First-principles data

Task: estimate the HLE17 result for the (110) surface of B2NP in Pmc21 (5.0 Å film).
Answer: VBM depth below vacuum 6.8 eV

Q: What does HISS give for the (010) surface of CsRbTlBi in Imm2 (9.4 Å film)?
A: The VBM depth below vacuum is 2.4 eV.

Task: estimate the HSE06 result for a (11-20) slab of rhombohedral Ga5P2Sb3 in R3m (8.3 Å thick).
Answer: VBM depth below vacuum 5.2 eV

Task: estimate the r2SCAN result for a (0 1 0) slab of monoclinic NaO2Cl in C2/c (12.9 Å thick).
Answer: VBM depth below vacuum 4.5 eV

Task: estimate the PBEsol+D3(BJ) result for a two-dimensional structure of rhombohedral AgSCO3F3 in R-3 (2-layer).
Answer: VBM depth below vacuum 6.2 eV

Task: estimate the HSE06 result for the (110) surface of Ca2Ta2O7 in C2/m (16.3 Å film).
Answer: VBM depth below vacuum 7.6 eV

Q: What does HISS give for a (1 0 0) slab of orthorhombic InGa4P4Sb in Imm2 (7.9 Å thick)?
A: The VBM depth below vacuum is 5.8 eV.

Q: What does r²SCAN+D3(BJ) give for a (11-20) slab of hexagonal KScO2 in P63/mmc (4.8 Å thick)?
A: The VBM depth below vacuum is 3.6 eV.

Task: estimate the r2SCAN result for a (1 0 0) slab of orthorhombic potassium cuprate(III) (KCuO2) in Cmcm (11.2 Å thick).
Answer: VBM depth below vacuum 3.9 eV

Q: What does TASK give for a (1 1 0) slab of orthorhombic disodium peroxide (NaO) in Cmce (6.4 Å thick)?
A: The VBM depth below vacuum is 2.9 eV.

Q: What does r2SCAN give for a neutral selenium vacancy (next to 1 Mn and 2 Pt) in a sheet of MnPt2Se6 (supercell of 27 atoms)?
A: The VBM depth below vacuum is 5.5 eV.

Q: What does HSEsol give for a two-dimensional structure of scandium oxide bromide (ScOBr)?
A: The VBM depth below vacuum is 8.1 eV.

Task: estimate the rev-vdW-DF2 result for arsenic on the phosphorus site in a sheet of NaAlP2Se6 (25% As doping).
Answer: VBM depth below vacuum 6.3 eV

Task: estimate the LDA result for a two-dimensional structure of orthorhombic ZrSnS4 in Pmn21 (layer count 1).
Answer: VBM depth below vacuum 6.7 eV

Task: estimate the r²SCAN+D3(BJ) result for a (0 1 0) slab of monoclinic Ag2CdSiSeTe3 in Cm (4.4 Å thick).
Answer: VBM depth below vacuum 5.4 eV

Q: What does PBEsol+D3 give for the (010) surface of LiCaGaN2 in P21/c (10.3 Å film)?
A: The VBM depth below vacuum is 3.8 eV.

Q: What does r2SCAN give for a (10-10) slab of trigonal Sn2NiF6 in P-3 (10.1 Å thick)?
A: The VBM depth below vacuum is 6.3 eV.

Task: estimate the rev-vdW-DF2 result for a sheet of SrO4Cl2 in Ccce (1 layer).
Answer: VBM depth below vacuum 5.0 eV

Q: What does PBEsol give for a (1 0 0) slab of orthorhombic bismuth indate (BiInO3) in Pna21 (8.9 Å thick)?
A: The VBM depth below vacuum is 6.0 eV.

Task: estimate the HSEsol+SOC result for a two-dimensional structure of monoclinic Sc2Sb2Se3Te3 in Cm (layer count 1) (remark: doubtful).
Answer: VBM depth below vacuum 5.0 eV

Q: What does HSE06 give for the (010) surface of InGa3N2As2 in Cm (3.6 Å film)?
A: The VBM depth below vacuum is 5.8 eV.

Q: What does HSE06 give for a (1 0 0) slab of tetragonal Rb2NiBr5 in I4mm (14.9 Å thick)?
A: The VBM depth below vacuum is 7.0 eV.

Q: What does SCAN give for a two-dimensional structure of hafnium molybdate (HfMo2O8)?
A: The VBM depth below vacuum is 9.2 eV.

Task: estimate the r2SCAN result for a (001) surface slab of KNaZnSe2 (around 8 Å in thickness, indices relative to the ordered structure's axes).
Answer: VBM depth below vacuum 4.8 eV

Task: estimate the HISS result for neutral antisite sulfur on the tellurium sublattice (site 4 of 4) in a sheet of Ga6Te4SeS (supercell of 60 atoms) (remark: doubtful).
Answer: VBM depth below vacuum 6.1 eV

Q: What does rev-vdW-DF2 give for a sheet of CoCrS2Br2 in P21/m (2 layers)?
A: The VBM depth below vacuum is 5.8 eV.

Q: What does BLYP+D3 give for a (1 0 0) slab of orthorhombic HgZnSe2 in Pna21 (10.7 Å thick)?
A: The VBM depth below vacuum is 5.3 eV.

Q: What does rMGGAC give for the (010) surface of Cd3O2Cl2 in P21/c (10.1 Å film)?
A: The VBM depth below vacuum is 6.3 eV.

Q: What does PBEsol give for a (0 1 0) slab of monoclinic MgBeSe2 in Cm (9.6 Å thick)?
A: The VBM depth below vacuum is 6.0 eV.

Task: estimate the HSE06 result for tellurium on the sulfur site (site 2 of 2) in a sheet of ZrS2I2 (sublattice concentration 1/12).
Answer: VBM depth below vacuum 6.4 eV

Q: What does PBEsol give for a (0 0 1) slab of monoclinic IrBiO4 in P21/c (3.7 Å thick)?
A: The VBM depth below vacuum is 5.3 eV.

Q: What does HSE06 give for a (0 1 0) slab of monoclinic Cs4IrO4 in C2/m (6.7 Å thick)?
A: The VBM depth below vacuum is 2.2 eV.